With DFT (r2SCAN), we obtain for Ni incorporated on the Pt sublattice in Pt3In2 (P6_3/mmc) (1 of 24 replaced) a D(E) averaged from about 0.4 eV below to about 0.4 eV above E_F of 0.221 states/eV per atom.

With HISS+SOC, we obtain for KTlSe3(110) (Cmc2_1) (6.0 Å thick layer) a conduction band minimum below the vacuum level of 2.48 eV.

With hybrid DFT (HSE06), we obtain for ZrMoHfTaC2N2 (C2/m) a D(E) averaged from about 0.4 eV below to about 0.4 eV above E_F of 0.237 states/eV per atom.

With r2SCAN+SOC, we obtain for the (001) surface of ScZr8 (I4/mmm) (8.8 Å film) a work function of 3.76 eV.

With PET-MAD-S 1.6 (machine-learned potential), we obtain for PbSn5Se2S4 (C2) a volume per atom of 26.4 Å³ per atom.

Calculations on NaCu3ZrTeSeS2 (Cm) with hybrid DFT (HSE06) yield a mean bond length at the Se site for 5-fold coordination of 2.621 Å and a mean bond length at the Te site for 5-fold coordination of 2.807 Å.

With PET-OMat-S (machine-learned potential), we obtain for the (11-20) surface of MgYPt4Al2 (R-3m) (10.7 Å film) a specific surface energy of 1.27 J/m^2.

With DFT (r2SCAN), we obtain for FeGaAl(100) (I4mm) (12.1 Å thick layer) a specific surface energy of 1.86 J/m^2.

With MEAM (force field), we obtain for ZrCu3 (P6_3/mmc) a volume per atom of 14.4 Å³ per atom.

Calculations on RhCo4Ga5(110) (P4/mmm) (4.1 Å thick layer) with DFT (PBEsol) yield a specific surface energy of 1.81 J/m^2.

Calculations on K2PbSnAs2(11-20) (P3m1) (10.5 Å thick layer) with rev-vdW-DF2 yield a conduction band minimum below the vacuum level of 3.12 eV.

Calculations on matlockite-type TbOCl with MACE-MPA-0 (machine-learned potential) yield a volume per atom of 17.2 Å³ per atom.

With MACE-MPA-0 (machine-learned potential), we obtain for a neutral La vacancy in La2Pd2Cu (Immm) (40-atom cell, from the pure elements) a defect formation energy of 1.59 eV.

Calculations on a neutral Ca vacancy defect in Rb4CaBr6 (R-3c) (44-atom supercell) with DFT (r2SCAN) yield a cell spin magnetic moment of 2 μB and a highest spin magnetic moment among all atomic sites of 0.177 μB.

Calculations on Hf4CN (Cmmm) with DFT (r2SCAN) yield a lattice constant a of 7.563 Å, a b-axis length of 7.576 Å and a lattice parameter c of 3.292 Å.

Calculations on ilmenite-type MgTiO3(10-11) (16.7 Å thick layer) with hybrid DFT (HSE06) yield an ionisation energy of 7.27 eV.

Calculations on Sn incorporated on the I sublattice in IOF3 (P2_12_12_1) (25% Sn-doped) with TASK yield a cell spin magnetic moment of 1 μB and a highest spin magnetic moment among all atomic sites of 0.224 μB.

With DFT (r2SCAN), we obtain for K2MnH6(110) (Fm-3m) (8.6 Å thick layer) a specific surface energy of 0.23 J/m^2.

Calculations on N substituting for O (3-fold site) in MgRh2BiO6 (R3) (1 in 24) with DFT (r2SCAN) yield a lattice constant a of 5.390 Å, a lattice parameter c of 13.61 Å, an average bond length at the dopant site (3 nearest neighbors) of 2.030 Å and a volume change per atom of -0.037 %.

With MACE-MPA-0 (machine-learned potential), we obtain for HfZrO3 (C2/m) a formation energy per atom of -2.98 eV/atom.

With DFT (r2SCAN), we obtain for Zn incorporated on the vanadium sublattice in CrVO4-type InVO4 (1 of 6 replaced) an energy of substitution of 9.94 eV.

Calculations on Sc4NiCu2Ga(11-20) (R-3m) (6.8 Å thick layer) with DFT (PBEsol) yield a specific surface energy of 1.46 J/m^2.

With HLE17, we obtain for an atomically thin sheet of 2H-VSe2 (layer number N = 1) a magnetization M of 0.33 μB per atom.

Calculations on a neutral Hf vacancy defect in CrTiHfN3 (P3m1) (24-atom supercell) with DFT (LDA) (remark: not the ground state; doubtful) yield a cell spin magnetic moment of 9.165 μB.